Calculated properties

## single Na atom on S-deficient freestanding monolayer 1H-TaS2, one S atom removed from the top surface
r2SCAN+rVV10 on rev-vdW-DF2 geometries results
remark: not checked against measurements; noisy, as this method makes the sheet falsely magnetic
top-to-bottom penetration barrier (Eb) from the as-landed adsorbed state: 4.71 eV
activation energy for passing through the sheet from below, starting from the landing site: 4.88 eV

## one Ag atom on suspended single-layer 1T-PtS2 with a closest-spaced pair of V_S, one per face
RPBE on r2SCAN+rVV10 geometries results
remark: not checked against measurements; the empty opening is metastable
through-plane migration barrier across the sheet from the landing site: 1.77 eV

## single Li adatom on suspended single-layer 1H-MoS2 containing one S vacancy in its upper face, at 4% biaxial tension
RPBE on r2SCAN+rVV10 geometries results
remark: not checked against measurements; assumes that the spin changes freely
top-to-bottom penetration barrier (Eb) from the as-landed adsorbed state: 3.69 eV
activation energy for passing through the sheet from below, starting from the landing site: 3.67 eV

## one Pb atom on a free-standing pristine MoS2 monolayer with the trigonal prismatic 1H structure
rev-vdW-DF2 on r2SCAN+rVV10 geometries results
remark: not checked against measurements; assumes that the spin changes freely
through-plane migration barrier across the sheet from the landing site: 6.93 eV

## single Ir atom on S-deficient freestanding monolayer GaS, one S atom removed from the top surface
HSE06+rVV10 on r2SCAN+rVV10 geometries results
remark: not checked against measurements; a trap on the path costs more to leave; from below, a trap on the path costs more to leave; the highest hop lies on one face, not in the crossing
top-to-bottom penetration barrier (Eb) from the as-landed adsorbed state: 3.98 eV
activation energy for passing through the sheet from below, starting from the landing site: 0.04 eV

## one Fe atom on free-standing monolayer 1T-SnS2 with one S vacancy in the upper face
r2SCAN+rVV10 results
remark: not checked against measurements
top-to-bottom penetration barrier (Eb) from the as-landed adsorbed state: 1.16 eV
activation energy for passing through the sheet from below, starting from the landing site: 2.18 eV
penetration barrier through the sheet from the most stable site: 2.35 eV

## one Bi adatom on free-standing monolayer 1T-PtSe2 with one Pt vacancy
RPBE on r2SCAN+rVV10 geometries results
remark: not checked against measurements
top-to-bottom penetration barrier (Eb) from the as-landed adsorbed state: 1.21 eV
activation energy for passing through the sheet from below, starting from the landing site: 2.35 eV

## Li single atom + 21.8° 5/7 tilt GB (B-B bonds) in free-standing h-BN monolayer
RPBE on r2SCAN+rVV10 geometries results
remark: not checked against measurements
top-to-bottom penetration barrier (Eb) from the as-landed adsorbed state: 2.64 eV
activation energy for passing through the sheet from below, starting from the landing site: 2.33 eV

## one W atom on free-standing monolayer 1H-WSe2 with two neighbouring empty Se columns
rev-vdW-DF2 on r2SCAN+rVV10 geometries results
remark: not checked against measurements; leaving the opening costs more
through-plane migration barrier across the sheet from the landing site: 1.11 eV

## one Pd atom on unsupported 1H-MoS2 monolayer at 2% biaxial tensile strain with a closest pair of S vacancies split between the two faces
rev-vdW-DF2 on r2SCAN+rVV10 geometries results
remark: not checked against measurements
through-plane migration barrier across the sheet from the landing site: 2.45 eV

## one Mn atom on free-standing monolayer 1T-HfS2 with one S vacancy in the upper face
r2SCAN+rVV10 results
remark: not checked against measurements
top-to-bottom penetration barrier (Eb) from the as-landed adsorbed state: 2.17 eV
activation energy for passing through the sheet from below, starting from the landing site: 2.25 eV

## one Al atom on free-standing pristine monolayer 1H-WS2
RPBE on r2SCAN+rVV10 geometries results
remark: not checked against measurements
through-plane migration barrier across the sheet from the landing site: 4.59 eV

## Ag adatom on freestanding pristine h-BN monolayer, biaxially stretched by 6%
HSE06+rVV10 on r2SCAN+rVV10 geometries results
remark: not checked against measurements
through-plane migration barrier across the sheet from the landing site: 6.21 eV

## one Ta atom on suspended single-layer 1T-ZrS2 with a closest-spaced pair of V_S, one per face
rev-vdW-DF2 on r2SCAN+rVV10 geometries results
remark: not checked against measurements; the empty opening is metastable; a trap on the path costs more to leave
through-plane migration barrier across the sheet from the landing site: 1.26 eV

## single Pb atom on S-deficient freestanding monolayer 1H-WS2, one S atom removed from the top surface
r2SCAN+rVV10 results
remark: not checked against measurements; assumes that the spin changes freely
top-to-bottom penetration barrier (Eb) from the as-landed adsorbed state: 8.79 eV
activation energy for passing through the sheet from below, starting from the landing site: 6.93 eV

## single Co atom on free-standing monolayer 1H-WS2 with a V_WS3 vacancy complex (one W and three neighbouring S, cut from the upper face)
r2SCAN+rVV10 results
remark: not checked against measurements; leaving the opening costs more
top-to-bottom penetration barrier (Eb) from the as-landed adsorbed state: 0.02 eV
activation energy for passing through the sheet from below, starting from the landing site: 0.04 eV